Within HSE06+D3(BJ), HfZrSnS6 (space group P312) is found to have a calculated Eg (direct) of 1.572 eV, a reciprocal of the direction-averaged inverse hole effective mass of 0.629 m_e, a Voigt–Reuss–Hill shear modulus of 26.73 GPa, a Hill-averaged Young's modulus of 66.40 GPa, a second-order elastic constant C11 of 135.9 GPa and a second-order elastic constant C12 of 35.26 GPa.